Calculated properties

formula, symmetry, case, theory, remark, result
organosilicate glass (SiCOH) with CH3/Si = 1/3 (Si₃₀C₁₀O₅₅H₃₀ model), -, "one NH3 molecule, most stable site in a single supercell, center 2.63 Å from the nearest unperturbed host atom, shortest guest–host distance d(H–O) = 2.51 Å", r²SCAN+rVV10, not checked against measurements; the glass is a bond-switching model, incorporation energy relative to the isolated gas species (negative if bound) -0.45 eV; solution-energy zero-point correction ΔE_ZPE 0.05 eV
organosilicate glass (SiCOH) with one methyl group to each Si (modelled as Si22C22O33H66), -, "one H2 molecule, at one cell's lowest site, centred 2.7 Å from the nearest atom of the undisturbed glass, closest contact H to H 2.46 Å", rev-vdW-DF2 on r²SCAN+rVV10 geometries, not checked against measurements; the glass is a bond-switching model, incorporation energy relative to the isolated gas species (negative if bound) -0.14 eV
tetragonal Ta₄N₃, I4/mmm, "Wᵢ center, ordered phase of the alloy", DFT (r2SCAN), not checked against measurements, "dissolution energy of W, referenced to bulk W 9.23 eV"
cubic cobalt monoaluminide, Pm3̄m, "V_Al–S complex, S coordination: 8 Co + 6 Al, incl. E_f of the Al vacancy, μ_S from S₂(g), μ_Al from elemental Al", r²SCAN+rVV10 on rescaled r²SCAN geometries, "not checked against measurements; run without spin, though r2SCAN would give the crystal moments", solution energy E_sol excluding zero-point energy 2.52 eV; solution energy including r2SCAN zero-point energy 2.53 eV
single interstitial Ba atom in a-Si₃N₄, -, "charge state 0, averaged over the lowest-energy site in each cell", DFT (r2SCAN), not checked against measurements; a learned potential made the glass; the guest binds to a flaw of the glass in some cells, E_sol (ref. bulk Ba) -1.91 eV; solution energy relative to a free Ba atom -3.93 eV
cubic trinickel silicide, Pm3̄m, "V_Ni–O complex, O coordinated by 1 Si and 2 Ni, vacancy formation energy included, O from H₂O releasing H₂, removed Ni referenced to elemental Ni", DFT (r2SCAN), not checked against measurements, solution energy E_sol excluding zero-point energy 3.62 eV; ZPE-corrected solution energy 3.39 eV
cubic copper, Fm3̄m, "Fᵢ center, energetically most favorable site, F supplied by HF precursor, H₂ given off", r²SCAN+rVV10 on rescaled r²SCAN geometries, not checked against measurements, solution energy E_sol excluding zero-point energy 3.07 eV; solution energy including r2SCAN zero-point energy 3.01 eV
hexagonal molybdenum monocarbide, P6̄m2, Ru_Mo center, RPBE on r²SCAN geometries, not checked against measurements, solution energy of Ru relative to bulk Ru and bulk Mo 0.94 eV
an extra Cu atom in hydrogenated amorphous carbon (a-C:H) with 36% H, -, "charge -1, Fermi level at mid-gap, mean over cells' lowest sites", r²SCAN+rVV10 on r²SCAN geometries, not checked against measurements; the glass is a bond-switching model; the glass settled further in some cells, E_sol (ref. bulk Cu) 2.60 eV; solution energy relative to a free Cu atom -1.53 eV
Ir, Fm-3m, "N trapped at a vacancy, N next to 3 Ir, including the vacancy's formation, N taken from N2 gas", RPBE on rescaled r²SCAN geometries, not checked against measurements, solution energy E_sol excluding zero-point energy 3.85 eV; solution energy including r2SCAN zero-point energy 3.87 eV
TiN, Fm-3m, "Ag on N's site, rich limits set by the pure elements or spontaneous vacancies, ignoring other compounds", RPBE on r²SCAN geometries, not checked against measurements, "defect formation energy of dissolved Ag, Ti-rich chemical potentials, bulk Ag reference 5.82 eV; defect formation energy of dissolved Ag, N-rich chemical potentials, bulk Ag reference 7.59 eV"
cubic nickel monoaluminide, Pm3̄m, "Pᵢ center, P at its most stable position, relative to P2 gas", PBEsol on rescaled r²SCAN geometries, not checked against measurements, solution energy E_sol excluding zero-point energy 2.70 eV; solution energy including r2SCAN zero-point energy 2.75 eV